DFT results

δ-Ni₂Al₃ by r²SCAN → plasma energy 5.4 eV, root mean square Fermi speed 0.79 ×10⁶ m/s, coupling weighted logarithmic mean phonon energy 28 meV, coupling weighted root mean square phonon energy 32 meV, lambda times mean square phonon energy 140 meV², phonon energy below which half of lambda lies 28 meV
Dy-Mg-Sn compound DyMgSn (I4/mmm, tetragonal) by r²SCAN → plasma energy 3.2 eV, root mean square Fermi speed 0.53 ×10⁶ m/s, coupling weighted logarithmic mean phonon energy 14 meV, coupling weighted root mean square phonon energy 16 meV, lambda times mean square phonon energy 56 meV², phonon energy below which half of lambda lies 15 meV
C15 TaV2 (Fd-3m) by r²SCAN → plasma energy 3.2 eV, root mean square Fermi speed 0.16 ×10⁶ m/s, coupling weighted logarithmic mean phonon energy 17 meV, coupling weighted root mean square phonon energy 22 meV, lambda times mean square phonon energy 550 meV², phonon energy below which half of lambda lies 21 meV
lanthanum palladium copper germanide (La₂PdCuGe₄) (Amm2, orthorhombic) by r²SCAN → plasma energy 3.3 eV, root mean square Fermi speed 0.51 ×10⁶ m/s, states of both spins at Fermi level 0.32 per eV per atom, electron phonon coupling lambda 0.47, transport electron phonon coupling 0.48, phonon energy below which half of the transport coupling lies 12 meV
CaAu (Cmcm) by r²SCAN → plasma energy 4.9 eV, root mean square Fermi speed 0.58 ×10⁶ m/s, states of both spins at Fermi level 0.68 per eV per atom, electron phonon coupling lambda 0.35, transport electron phonon coupling 0.33, phonon energy below which half of the transport coupling lies 7.6 meV
Ag3SnTe4 (I-42m) by PBEsol + SOC → plasma energy 2.5 eV, root mean square Fermi speed 0.38 ×10⁶ m/s, coupling weighted logarithmic mean phonon energy 5.7 meV, coupling weighted root mean square phonon energy 9.9 meV, lambda times mean square phonon energy 35 meV², phonon energy below which half of lambda lies 4.5 meV
Ni-Ir compound NiIr₈ (I4/mmm, tetragonal) by r²SCAN → plasma energy 6.2 eV, root mean square Fermi speed 0.44 ×10⁶ m/s, states of both spins at Fermi level 1.03 per eV per atom, electron phonon coupling lambda 0.46, transport electron phonon coupling 0.48, phonon energy below which half of the transport coupling lies 18 meV
yttrium zirconium nitride (Y₂ZrN₃) (P3̄m1, trigonal) by r²SCAN → plasma energy 4.7 eV, root mean square Fermi speed 0.79 ×10⁶ m/s, coupling weighted logarithmic mean phonon energy 36 meV, coupling weighted root mean square phonon energy 43 meV, lambda times mean square phonon energy 770 meV², phonon energy below which half of lambda lies 49 meV